Calculated properties

A vanadium dopant on an yttrium site in tetragonal yttrium oxyfluoride (P4/nmm) was studied in hybrid DFT (HSE06), where its double acceptor level (1-/2-) above E_v equals 5.81 eV, its double acceptor level (1-/2-) below E_c equals 0.83 eV, its triple acceptor level (2-/3-) above E_v equals 6.44 eV and its triple acceptor level (2-/3-) below E_c equals 0.20 eV.